Calculated properties

[r²SCAN] Ca2Ga2Si (C2/m): plasma frequency = 2.96 eV, rms Fermi velocity ⟨v_F²⟩^(1/2) = 5.93 ×10⁵ m/s, ρ0 × λ = 34.5 ×10⁻¹⁶ Ω m², lowest Drude plasma frequency = 1.30 eV, highest plasma frequency ωp in any direction = 4.45 eV, product of resistivity and electron mean free path along the most favourable axis = 16.1 ×10⁻¹⁶ Ω m²
[r²SCAN] cubic Ti3PdN (Pm-3m): plasma frequency = 3.44 eV, rms Fermi velocity ⟨v_F²⟩^(1/2) = 3.83 ×10⁵ m/s, ρ0 × λ = 16.6 ×10⁻¹⁶ Ω m²
[r²SCAN] tetragonal Pd5Au2Sn (I4/mmm): plasma frequency = 3.43 eV, rms Fermi velocity ⟨v_F²⟩^(1/2) = 6.56 ×10⁵ m/s, ρ0 × λ = 28.6 ×10⁻¹⁶ Ω m², lowest Drude plasma frequency = 3.32 eV, highest plasma frequency ωp in any direction = 3.49 eV, product of resistivity and electron mean free path along the most favourable axis = 27.2 ×10⁻¹⁶ Ω m²
[r²SCAN] monoclinic Sr3Au3Zn8 (C2/m): plasma frequency = 4.32 eV, rms Fermi velocity ⟨v_F²⟩^(1/2) = 5.95 ×10⁵ m/s, ρ0 × λ = 17.0 ×10⁻¹⁶ Ω m², lowest Drude plasma frequency = 3.77 eV, highest plasma frequency ωp in any direction = 5.07 eV, product of resistivity and electron mean free path along the most favourable axis = 12.3 ×10⁻¹⁶ Ω m²
[r²SCAN] CoNi2Pt (I-4m2): plasma frequency = 5.78 eV, rms Fermi velocity ⟨v_F²⟩^(1/2) = 3.88 ×10⁵ m/s, ρ0 × λ = 7.76 ×10⁻¹⁶ Ω m², lowest Drude plasma frequency = 5.68 eV, highest plasma frequency ωp in any direction = 5.82 eV, product of resistivity and electron mean free path along the most favourable axis = 7.53 ×10⁻¹⁶ Ω m²
[r²SCAN] orthorhombic Pd5In2 (Pnma): plasma frequency = 3.43 eV, rms Fermi velocity ⟨v_F²⟩^(1/2) = 5.34 ×10⁵ m/s, ρ0 × λ = 24.1 ×10⁻¹⁶ Ω m², lowest Drude plasma frequency = 3.24 eV, highest plasma frequency ωp in any direction = 3.56 eV, product of resistivity and electron mean free path along the most favourable axis = 22.6 ×10⁻¹⁶ Ω m²
[r²SCAN] orthorhombic Cu4GaGe (Imma): plasma frequency = 5.53 eV, rms Fermi velocity ⟨v_F²⟩^(1/2) = 8.63 ×10⁵ m/s, ρ0 × λ = 14.8 ×10⁻¹⁶ Ω m², lowest Drude plasma frequency = 4.51 eV, highest plasma frequency ωp in any direction = 6.88 eV, product of resistivity and electron mean free path along the most favourable axis = 10.1 ×10⁻¹⁶ Ω m²
[r²SCAN] orthorhombic Zr3Mn6P5 (Pmmn): plasma frequency = 2.13 eV, rms Fermi velocity ⟨v_F²⟩^(1/2) = 2.22 ×10⁵ m/s, ρ0 × λ = 25.6 ×10⁻¹⁶ Ω m², lowest Drude plasma frequency = 1.68 eV, highest plasma frequency ωp in any direction = 2.33 eV, product of resistivity and electron mean free path along the most favourable axis = 21.0 ×10⁻¹⁶ Ω m²
[r²SCAN] CoAuGe2 (R-3m): plasma frequency = 3.64 eV, rms Fermi velocity ⟨v_F²⟩^(1/2) = 4.68 ×10⁵ m/s, ρ0 × λ = 20.4 ×10⁻¹⁶ Ω m², lowest Drude plasma frequency = 1.06 eV, highest plasma frequency ωp in any direction = 4.39 eV, product of resistivity and electron mean free path along the most favourable axis = 14.3 ×10⁻¹⁶ Ω m²
[r²SCAN+rVV10] Hg2GeSe (Pmn21): plasma frequency = 4.01 eV, rms Fermi velocity ⟨v_F²⟩^(1/2) = 10.2 ×10⁵ m/s, ρ0 × λ = 34.6 ×10⁻¹⁶ Ω m², lowest Drude plasma frequency = 3.05 eV, highest plasma frequency ωp in any direction = 4.61 eV, product of resistivity and electron mean free path along the most favourable axis = 28.1 ×10⁻¹⁶ Ω m²
[r²SCAN] La2Pd2GeBi (P-6m2): plasma frequency = 3.02 eV, rms Fermi velocity ⟨v_F²⟩^(1/2) = 3.84 ×10⁵ m/s, ρ0 × λ = 25.2 ×10⁻¹⁶ Ω m², lowest Drude plasma frequency = 1.34 eV, highest plasma frequency ωp in any direction = 3.58 eV, product of resistivity and electron mean free path along the most favourable axis = 19.4 ×10⁻¹⁶ Ω m²
[r²SCAN] Co8RhS8 (Fm-3m): plasma frequency = 2.01 eV, rms Fermi velocity ⟨v_F²⟩^(1/2) = 2.87 ×10⁵ m/s, ρ0 × λ = 35.6 ×10⁻¹⁶ Ω m²
[r²SCAN] cubic PrPt4In (F-43m): plasma frequency = 3.44 eV, rms Fermi velocity ⟨v_F²⟩^(1/2) = 3.99 ×10⁵ m/s, ρ0 × λ = 17.5 ×10⁻¹⁶ Ω m²
[r²SCAN] orthorhombic V3Pd5 (Cmmm): plasma frequency = 2.63 eV, rms Fermi velocity ⟨v_F²⟩^(1/2) = 1.94 ×10⁵ m/s, ρ0 × λ = 15.4 ×10⁻¹⁶ Ω m², lowest Drude plasma frequency = 2.32 eV, highest plasma frequency ωp in any direction = 2.99 eV, product of resistivity and electron mean free path along the most favourable axis = 13.2 ×10⁻¹⁶ Ω m²
[r²SCAN] V4Rh4Pt5 (I4/m): plasma frequency = 2.80 eV, rms Fermi velocity ⟨v_F²⟩^(1/2) = 2.41 ×10⁵ m/s, ρ0 × λ = 16.2 ×10⁻¹⁶ Ω m², lowest Drude plasma frequency = 2.36 eV, highest plasma frequency ωp in any direction = 3.51 eV, product of resistivity and electron mean free path along the most favourable axis = 10.5 ×10⁻¹⁶ Ω m²
[r²SCAN] tetragonal Y2OS (P4/nmm): plasma frequency = 1.46 eV, rms Fermi velocity ⟨v_F²⟩^(1/2) = 3.40 ×10⁵ m/s, ρ0 × λ = 88.6 ×10⁻¹⁶ Ω m², lowest Drude plasma frequency = 1.17 eV, highest plasma frequency ωp in any direction = 1.90 eV, product of resistivity and electron mean free path along the most favourable axis = 52.2 ×10⁻¹⁶ Ω m²
[r²SCAN] rhombohedral Mg2Ni3In2 (R-3m): plasma frequency = 4.80 eV, rms Fermi velocity ⟨v_F²⟩^(1/2) = 6.30 ×10⁵ m/s, ρ0 × λ = 13.9 ×10⁻¹⁶ Ω m², lowest Drude plasma frequency = 4.12 eV, highest plasma frequency ωp in any direction = 5.11 eV, product of resistivity and electron mean free path along the most favourable axis = 12.6 ×10⁻¹⁶ Ω m²
[r²SCAN] monoclinic Ca4Cu2Au5 (P2/m): plasma frequency = 4.34 eV, rms Fermi velocity ⟨v_F²⟩^(1/2) = 6.98 ×10⁵ m/s, ρ0 × λ = 19.6 ×10⁻¹⁶ Ω m², lowest Drude plasma frequency = 4.00 eV, highest plasma frequency ωp in any direction = 4.59 eV, product of resistivity and electron mean free path along the most favourable axis = 17.5 ×10⁻¹⁶ Ω m²
[r²SCAN+rVV10] orthorhombic La2YTe4 (Imma): plasma frequency = 3.02 eV, rms Fermi velocity ⟨v_F²⟩^(1/2) = 6.39 ×10⁵ m/s, ρ0 × λ = 34.9 ×10⁻¹⁶ Ω m², lowest Drude plasma frequency = 2.71 eV, highest plasma frequency ωp in any direction = 3.18 eV, product of resistivity and electron mean free path along the most favourable axis = 32.4 ×10⁻¹⁶ Ω m²
[r²SCAN] CaCuGa2Al (I-4m2): plasma frequency = 5.60 eV, rms Fermi velocity ⟨v_F²⟩^(1/2) = 7.78 ×10⁵ m/s, ρ0 × λ = 13.0 ×10⁻¹⁶ Ω m², lowest Drude plasma frequency = 5.04 eV, highest plasma frequency ωp in any direction = 5.86 eV, product of resistivity and electron mean free path along the most favourable axis = 12.3 ×10⁻¹⁶ Ω m²
[r²SCAN] Pd5PtAg6 (Immm): plasma frequency = 5.88 eV, rms Fermi velocity ⟨v_F²⟩^(1/2) = 7.79 ×10⁵ m/s, ρ0 × λ = 12.1 ×10⁻¹⁶ Ω m², lowest Drude plasma frequency = 5.47 eV, highest plasma frequency ωp in any direction = 6.21 eV, product of resistivity and electron mean free path along the most favourable axis = 10.2 ×10⁻¹⁶ Ω m²
[r²SCAN] Nb2FeSi2 (Immm): plasma frequency = 3.30 eV, rms Fermi velocity ⟨v_F²⟩^(1/2) = 3.54 ×10⁵ m/s, ρ0 × λ = 17.4 ×10⁻¹⁶ Ω m², lowest Drude plasma frequency = 2.92 eV, highest plasma frequency ωp in any direction = 3.53 eV, product of resistivity and electron mean free path along the most favourable axis = 15.4 ×10⁻¹⁶ Ω m²
[r²SCAN] orthorhombic Cr2MnFe (Pmmm): plasma frequency = 3.02 eV, rms Fermi velocity ⟨v_F²⟩^(1/2) = 2.63 ×10⁵ m/s, ρ0 × λ = 15.8 ×10⁻¹⁶ Ω m², lowest Drude plasma frequency = 1.99 eV, highest plasma frequency ωp in any direction = 3.47 eV, product of resistivity and electron mean free path along the most favourable axis = 11.9 ×10⁻¹⁶ Ω m²
[r²SCAN] CoPdSb (P4/nmm): plasma frequency = 3.07 eV, rms Fermi velocity ⟨v_F²⟩^(1/2) = 5.02 ×10⁵ m/s, ρ0 × λ = 27.3 ×10⁻¹⁶ Ω m², lowest Drude plasma frequency = 2.34 eV, highest plasma frequency ωp in any direction = 3.37 eV, product of resistivity and electron mean free path along the most favourable axis = 23.6 ×10⁻¹⁶ Ω m²